At the PBEsol level, CaCu2Al in No. 166 shows a single-crystal elastic constant C13 of 20.04 GPa, a single-crystal elastic constant C33 of 80.22 GPa, a single-crystal elastic constant C44 of 18.37 GPa, an orientationally averaged unscreened plasma frequency of 6.501 eV, a free-carrier plasma energy in the ab plane of 7.379 eV and a c-axis unscreened plasma energy of 4.231 eV.